Calculated properties

| Crystal | Space group | System | Theory | Remark | Result |
|---|---|---|---|---|---|
| tetragonal AlGaCr$_4$ | P4/mmm | - | r²SCAN+SOC | - | magnetocrystalline anisotropy K 0.055 MJ/m³; magneto-crystalline anisotropy energy E$_{MCA}$ 0.0069 meV per magnetic atom |
| Pd6AuH3 | P1 | - | r2SCAN | - | electric field gradient (EFG) V$_{zz}$ at gold nuclei 0.91 ×10²¹ V/m²; EFG asymmetry (Au) 0.84; absolute value of eQV_zz/h at the gold nucleus 12.0 MHz; highest NQR transition frequency for Au 6.67 MHz |
| monoclinic AuPt$_6$Rh | C2/m | 197Au nuclear gamma resonance (NGR) spectrum | r2SCAN | - | ΔE$_Q$(Au) 0.10 mm/s; electric field gradient (EFG) V$_{zz}$ at gold nuclei 0.83 ×10²¹ V/m²; EFG asymmetry (Au) 0.73 |
| monoclinic InCe$_2$KBr$_8$ | P2/m | - | r²SCAN+U shifted to the HSE06 gap | - | static index of refraction (electronic only) 1.78; clamped-ion dielectric permittivity ε(∞) 3.15; index of refraction at 589 nm 1.82; Δn(λ → ∞) 0.099; birefringence value (Δn) at λ = 589 nm 0.114; Abbe number 24 |
| amorphous Ti0.8Ta0.2O2.1 on 4H-SiC | - | - | r²SCAN with hybrid band edges | a learned potential made the glass; this method failed a lab check: barrier for electrons | conduction band offset (Ti$_{0.8}$Ta$_{0.2}$O$_{2.1}$ minus 4H-SiC) -0.105 eV |
| C12H16CaK2N12O16 | C2/m | O on N's site, site 4g at 0 0.15 0, in equilibrium with the phases into which the crystal would decompose | r²SCAN+rVV10 with HSE06 band edges | - | defect formation energy E^f for a mid-gap Fermi level 1.59 eV |
| monolayer h-BN on IrTe2 | - | - | r²SCAN+rVV10 | - | ΔE$_{vac}$ on adding the sheet -0.216 eV |
| wurtzite BeTe | - | - | r2SCAN | signs depend on the cell's orientation | electronic contribution to the Pockels coefficient r$_{33}$ -1.27 pm/V; electronic contribution to the Pockels coefficient r$_{13}$ 0.22 pm/V; electronic contribution to the Pockels coefficient r$_{51}$ 0.22 pm/V |
| monoclinic NiY$_2$P | P2$_1$/m | - | r2SCAN | - | magnetization M 0.00 μ_B/atom |
| monoclinic BaPtP$_2$O$_8$ | C2/m | calculated at 300 K | r2SCAN | - | percentage share of four-phonon interactions in the scattering of heat-conducting phonons 13; percentage of κ$_{lat}$ carried by phonon coherences 7 |
| wurtzite ZnO | P6$_3$mc | Mn interstitial defect, at the allowed chemical potentials that minimize its formation energy | r²SCAN with HSE06 band edges | further charges may be stable | defect formation energy E^f for a mid-gap Fermi level 0.70 eV |
| Sc2CoPt | P4/mmm | - | r²SCAN+SOC | - | Sc orbital moment for magnetization along the c axis -0.028 Bohr magnetons; scandium orbital moment m$_{orb}$ for S ∥ a -0.010 Bohr magnetons |
| monoclinic CrCsP$_2$S$_7$ | C2 | calculated at 300 K | r2SCAN | - | median velocity of phonons carrying heat along the worst-conducting direction 0.87 km s⁻¹ |
| tetragonal Mn$_2$LaAs$_2$ | I4/mmm | - | r²SCAN+SOC | - | magnetocrystalline anisotropy K 0.10 MJ/m³; magneto-crystalline anisotropy energy E$_{MCA}$ 0.032 meV per magnetic atom |
| KHg2AuCl8 | P-1 | 197Au Mössbauer spectrum | r²SCAN+rVV10 | - | ΔE$_Q$(Au) -0.67 mm/s; electric field gradient (EFG) V$_{zz}$ at gold nuclei -5.85 ×10²¹ V/m²; EFG asymmetry (Au) 0.72 |
| tetragonal CdAg$_2$SiSe$_4$ | I$\bar{4}$2m | neutral Cd-site vacancy, Cd-rich conditions | r²SCAN+rVV10 | ends as Ag on Cd's site beside a vacancy of Ag | change in total magnetic moment 0.0 Bohr magnetons |
| monoclinic Ti$_5$BaO$_{11}$ | P2$_1$/c | substitutional Mn on the Ti site, Wyckoff 4e, x = 0.49, y = 0.17, z = 0.07 | HSE06 | further charges may be stable | zero-phonon line for hole capture in charge state -1 2.54 eV; relaxation energy E$_{rel}$ (hole capture, initial charge -1) 1.33 eV; average vibrational quantum for hole capture by a center of charge -1 70 meV; lower bound on the HR factor for hole capture at charge -1 18.9; classical barrier height E$_b$ for nonradiative h⁺ capture at q = -1 0.27 eV; luminescence peak if a centre of charge -1 captures a hole radiatively 1.20 eV |
| triclinic SrBa$_3$Sb$_2$O$_9$ | P$\bar{1}$ | Ba-on-Sr antisite defect, 1b site (0, 0, 0.5), under growth conditions most favorable to the defect | r²SCAN with HSE06 band edges | further charges may be stable | defect formation energy E^f for a mid-gap Fermi level 0.25 eV |
| tetragonal PtCo$_2$Zr | P4/mmm | - | r2SCAN | - | D$_{sw}$ 251 meV Å²; exchange stiffness A 3.2 pJ/m |
| orthorhombic KVH$_2$P$_2$O$_6$ | Cmc2$_1$ | calculated at 300 K | r²SCAN+U | - | percentage share of four-phonon interactions in the scattering of heat-conducting phonons 29; percentage of κ$_{lat}$ carried by phonon coherences 20 |
| tetragonal PtIr$_2$Ni | I$\bar{4}$m2 | - | r²SCAN+SOC | - | Ni orbital moment for magnetization along the c axis 0.007 Bohr magnetons; Pt orbital moment for magnetization along the c axis 0.018 Bohr magnetons; μ$_{orb}$ of Ni (spins ∥ [110]) -0.003 Bohr magnetons; μ$_{orb}$ of Pt (spins ∥ [110]) 0.018 Bohr magnetons |
| monoclinic Sr3ZnBi | C2/m | - | r²SCAN+rVV10 | - | mean Bader charge on strontium atoms 1.14 e; mean Bader charge on zinc atoms -1.37 e; mean Bader charge on bismuth atoms -2.06 e |
| triclinic IrTaP$_3$O$_{12}$ | P1 | - | r2SCAN | - | calculated E$_g$^SOC 0.53 eV |
| orthorhombic HfP$_2$ | Pnma | p-type conduction | r²SCAN+SOC | The undoped crystal's own electrons and holes change the coefficient by 10 μV/K or more up to 10²¹ per cm³ at 300 K, up to 10²¹ at 600 K and up to 10²¹ at 900 K, and the second set's often at heavier doping and lower temperature too. Those values, of which some even have their sign reversed, hang on the overlap, and on giving electrons and holes the same relaxation time. r2SCAN can close a real gap. HSE06 gives these bands no gap | thermoelectric power at 600 K and a carrier density of 1e+19 cm⁻³ -2 μV/K; thermoelectric power at 600 K and a carrier density of 1e+21 cm⁻³ 3 μV/K |